Calculated properties

Calculations on a sheet of In2Ga2S3Se (space group Cm) (1 layer) with rev-vdW-DF2 (remark: doubtful) yield an ionization energy of 6.45 eV.

With HSE06, we obtain for monoclinic Pb5STe4 (010) (space group #12) (6.7 Å film) an ionization energy of 4.60 eV.

Calculations on rhombohedral MgCd4S3Se2 (11-20) (space group #160) (6.3 Å film) with r2SCAN+D3(BJ) yield an ionization energy of 6.01 eV.

With PBE0@PBE, we obtain for B3 AlAs (110) (6.0 Å film) an ionization energy of 6.15 eV. Measurements on AlAs (F-43m) find an ionisation energy of 6 eV.

Calculations on tetragonal Hg2ZnSTe2 (100) (space group #119) (4.3 Å film) with mBEEF yield an ionization energy of 5.41 eV.

With PBEsol, we obtain for tetragonal Cs2N3Br (100) (space group #127) (12.5 Å film) an ionization energy of 5.13 eV.

Calculations on the (001) surface of Hf3N4 (space group C2/m) (5.4 Å film) with HSEsol yield an ionization energy of 5.59 eV.

With SOGGA, we obtain for an atomically thin sheet of monoclinic B2S2O9 (space group #5) (1 layer) an ionization energy of 9.48 eV.

With r2SCAN, we obtain for a neutral S vacancy (V_S) (site 4 of 4) in a sheet of ScPS4 (36-atom cell) (remark: doubtful) an ionization energy of 6.38 eV.

With HISS, we obtain for the (110) surface of BaCuAs (space group I41md) (4.7 Å film) an ionization energy of 3.27 eV.

With vdW-DF-C09, we obtain for tetragonal Ag2HgGeSe4 (100) (space group #121) (14.7 Å film) an ionization energy of 5.69 eV.

With HSEsol, we obtain for tetragonal MgTe (100) (space group #136) (11.6 Å film) an ionization energy of 6.70 eV.

With PBEsol, we obtain for orthorhombic IrF4 (100) (space group #43) (7.0 Å film) an ionization energy of 7.35 eV.

Calculations on an atomically thin sheet of monoclinic ScSbSe2Te (space group #8) (2 layers) with rVV10 (remark: doubtful) yield an ionization energy of 4.23 eV.

Calculations on the (001) surface of ThCrS3 (space group Pnma) (5.8 Å film) with HSE06 (remark: not the ground state) yield an ionization energy of 5.46 eV.

With PBEsol, we obtain for monoclinic InGaAl2P2Sb2 (010) (space group #8) (6.2 Å film) an ionization energy of 5.03 eV.

With r2SCAN, we obtain for ReO3-type CaZrF6 (110) (12.0 Å film) an ionization energy of 9.18 eV.

With r2SCAN+D3(BJ)-ATM, we obtain for monoclinic Sr3Cd2P4 (010) (space group #12) (8.6 Å film) an ionization energy of 3.22 eV.

With HSE06, we obtain for monoclinic GaTaO4 (100) (space group #12) (12.0 Å film) an ionization energy of 5.63 eV.

With HISS, we obtain for Al at the Sn position (Al_Sn) in a sheet of SnAt2 (1 in 12) an ionization energy of 4.95 eV.

Calculations on the (11-20) surface of Cd2Hg2STe3 (space group R3m) (4.5 Å film) with HSEsol yield an ionization energy of 5.83 eV.

With r2SCAN, we obtain for orthorhombic IrBiS (100) (space group #29) (9.2 Å film) an ionization energy of 4.61 eV.

With LDA, we obtain for a (001)-oriented slab of LiCaAs (about 8 Å thick, with Ba for the outermost Ca) an ionization energy of 2.07 eV.

With HISS+SOC, we obtain for the (010) surface of Te (space group P212121) (8.5 Å film) an ionization energy of 4.98 eV. Experimentally, Te (P3121) has an ionisation energy of 4.9 eV (sum of gap and electron affinity).